Computed values

C8H8F4I2N2 [#14] / r²SCAN+rVV10 / mean Bader basin volume V_Bader of C: 7.8 Å3 / mean Bader basin volume V_Bader of H: 6.5 Å3 / mean Bader basin volume V_Bader of N: 22.1 Å3 / mean Bader basin volume V_Bader of I: 43.4 Å3 / mean Bader basin volume V_Bader of F: 14.3 Å3
InGaSn5 [P4/mmm] / r²SCAN / mean Bader basin volume V_Bader of In: 24.8 Å3 / mean Bader basin volume V_Bader of Ga: 20.4 Å3 / mean Bader basin volume V_Bader of Sn: 28.5 Å3
Pb3GeO5 [#4] / r²SCAN / mean Bader basin volume V_Bader of Pb: 24.0 Å3 / mean Bader basin volume V_Bader of Ge: 8.2 Å3 / mean Bader basin volume V_Bader of O: 15.0 Å3
LaZn9Al2 [I41/amd] / r²SCAN / mean Bader basin volume V_Bader of La: 22.5 Å3 / mean Bader basin volume V_Bader of Zn: 16.5 Å3 / mean Bader basin volume V_Bader of Al: 11.8 Å3
LaMg6Ni6 [#71] / r²SCAN / mean Bader basin volume V_Bader of La: 23.2 Å3 / mean Bader basin volume V_Bader of Mg: 6.9 Å3 / mean Bader basin volume V_Bader of Ni: 23.2 Å3
NiAs-type titanium monoselenide / r²SCAN / mean Bader basin volume V_Bader of Ti: 11.2 Å3 / mean Bader basin volume V_Bader of Se: 24.9 Å3
CaY2Ni4In2 [#12] / r²SCAN / mean Bader basin volume V_Bader of Ca: 14.7 Å3 / mean Bader basin volume V_Bader of Y: 16.8 Å3 / mean Bader basin volume V_Bader of Ni: 20.0 Å3 / mean Bader basin volume V_Bader of In: 24.9 Å3
Ac4NiRhBr2 [#10] / r²SCAN+rVV10 / mean Bader basin volume V_Bader of Ac: 30.1 Å3 / mean Bader basin volume V_Bader of Ni: 29.3 Å3 / mean Bader basin volume V_Bader of Rh: 33.4 Å3 / mean Bader basin volume V_Bader of Br: 38.7 Å3
ZrIr7 [#225] / r²SCAN / mean Bader basin volume V_Bader of Zr: 10.6 Å3 / mean Bader basin volume V_Bader of Ir: 15.4 Å3
PbOs(PO4)2 [#12] / r²SCAN / mean Bader basin volume V_Bader of Pb: 22.0 Å3 / mean Bader basin volume V_Bader of Os: 11.7 Å3 / mean Bader basin volume V_Bader of P: 2.9 Å3 / mean Bader basin volume V_Bader of O: 14.7 Å3
Er(HSO4)3 [#14] / r²SCAN / mean Bader basin volume V_Bader of Er: 12.3 Å3 / mean Bader basin volume V_Bader of H: 1.5 Å3 / mean Bader basin volume V_Bader of S: 3.5 Å3 / mean Bader basin volume V_Bader of O: 15.7 Å3
Tl2TiCl5 [#47] / r²SCAN+U+rVV10 / mean Bader basin volume V_Bader of Tl: 32.0 Å3 / mean Bader basin volume V_Bader of Ti: 9.2 Å3 / mean Bader basin volume V_Bader of Cl: 29.1 Å3
C14H26CdN2O12 [#2] / r²SCAN+rVV10 / mean Bader basin volume V_Bader of N: 13.8 Å3 / mean Bader basin volume V_Bader of H: 3.5 Å3 / mean Bader basin volume V_Bader of Cd: 14.7 Å3 / mean Bader basin volume V_Bader of C: 9.3 Å3 / mean Bader basin volume V_Bader of O: 18.1 Å3
CsKLiH3 [#11] / r²SCAN / mean Bader basin volume V_Bader of Cs: 40.6 Å3 / mean Bader basin volume V_Bader of K: 23.7 Å3 / mean Bader basin volume V_Bader of Li: 4.2 Å3 / mean Bader basin volume V_Bader of H: 20.3 Å3
Ti2Pt2SnSi [#6] / r²SCAN / mean Bader basin volume V_Bader of Ti: 10.5 Å3 / mean Bader basin volume V_Bader of Pt: 25.7 Å3 / mean Bader basin volume V_Bader of Sn: 21.2 Å3 / mean Bader basin volume V_Bader of Si: 16.1 Å3
L12 LuAl3 / r²SCAN / mean Bader basin volume V_Bader of Lu: 15.2 Å3 / mean Bader basin volume V_Bader of Al: 18.9 Å3
LaPdAuSn2 [#119] / r²SCAN / mean Bader basin volume V_Bader of La: 24.5 Å3 / mean Bader basin volume V_Bader of Pd: 22.3 Å3 / mean Bader basin volume V_Bader of Au: 25.1 Å3 / mean Bader basin volume V_Bader of Sn: 23.6 Å3
MgZnAl2 [#119] / r²SCAN / mean Bader basin volume V_Bader of Mg: 6.0 Å3 / mean Bader basin volume V_Bader of Zn: 20.8 Å3 / mean Bader basin volume V_Bader of Al: 20.4 Å3
BaAgIn2Sn [#107] / r²SCAN / mean Bader basin volume V_Bader of Ba: 28.9 Å3 / mean Bader basin volume V_Bader of Ag: 25.7 Å3 / mean Bader basin volume V_Bader of In: 27.0 Å3 / mean Bader basin volume V_Bader of Sn: 33.8 Å3
NiAs-type nickel(II) sulfide / r²SCAN / mean Bader basin volume V_Bader of Ni: 9.8 Å3 / mean Bader basin volume V_Bader of S: 18.2 Å3
C9H6N12S4Zn4 [#160] / r²SCAN+rVV10 / mean Bader basin volume V_Bader of Zn: 11.9 Å3 / mean Bader basin volume V_Bader of C: 9.1 Å3 / mean Bader basin volume V_Bader of N: 14.9 Å3 / mean Bader basin volume V_Bader of H: 5.2 Å3 / mean Bader basin volume V_Bader of S: 28.6 Å3
CsK2(O2)3 [#191] / r²SCAN / mean Bader basin volume V_Bader of Cs: 36.8 Å3 / mean Bader basin volume V_Bader of K: 19.6 Å3 / mean Bader basin volume V_Bader of O: 15.9 Å3
Hf2TaZn6 [P6/mmm] / r²SCAN / mean Bader basin volume V_Bader of Hf: 15.3 Å3 / mean Bader basin volume V_Bader of Ta: 17.1 Å3 / mean Bader basin volume V_Bader of Zn: 16.0 Å3
KPuIrO6 [#74] / r²SCAN+U / mean Bader basin volume V_Bader of K: 23.9 Å3 / mean Bader basin volume V_Bader of Pu: 14.2 Å3 / mean Bader basin volume V_Bader of Ir: 11.0 Å3 / mean Bader basin volume V_Bader of O: 15.5 Å3
Y4GeN3 [P63/mmc] / r²SCAN / mean Bader basin volume V_Bader of Y: 14.0 Å3 / mean Bader basin volume V_Bader of Ge: 30.0 Å3 / mean Bader basin volume V_Bader of N: 16.4 Å3
Ti3RhC [#74] / r²SCAN / mean Bader basin volume V_Bader of Ti: 10.1 Å3 / mean Bader basin volume V_Bader of Rh: 26.5 Å3 / mean Bader basin volume V_Bader of C: 13.5 Å3
Co3CdN [#221] / r²SCAN / mean Bader basin volume V_Bader of Co: 10.7 Å3 / mean Bader basin volume V_Bader of Cd: 15.3 Å3 / mean Bader basin volume V_Bader of N: 8.3 Å3
V4Cr2Al3C3 [#15] / r²SCAN / mean Bader basin volume V_Bader of V: 10.0 Å3 / mean Bader basin volume V_Bader of Cr: 11.3 Å3 / mean Bader basin volume V_Bader of Al: 15.7 Å3 / mean Bader basin volume V_Bader of C: 10.1 Å3
Rb8AuI4Br3 [#166] / r²SCAN+rVV10 / mean Bader basin volume V_Bader of Rb: 30.2 Å3 / mean Bader basin volume V_Bader of Au: 54.0 Å3 / mean Bader basin volume V_Bader of I: 62.8 Å3 / mean Bader basin volume V_Bader of Br: 50.2 Å3
Na3La3SnS8 [R-3m] / r²SCAN+rVV10 / mean Bader basin volume V_Bader of Na: 9.4 Å3 / mean Bader basin volume V_Bader of La: 21.4 Å3 / mean Bader basin volume V_Bader of Sn: 15.2 Å3 / mean Bader basin volume V_Bader of S: 34.3 Å3
BaZr2S4 [#63] / r²SCAN / mean Bader basin volume V_Bader of Ba: 24.4 Å3 / mean Bader basin volume V_Bader of Zr: 13.9 Å3 / mean Bader basin volume V_Bader of S: 26.6 Å3
VRhPt4 [#36] / r²SCAN / mean Bader basin volume V_Bader of V: 9.0 Å3 / mean Bader basin volume V_Bader of Rh: 14.1 Å3 / mean Bader basin volume V_Bader of Pt: 16.1 Å3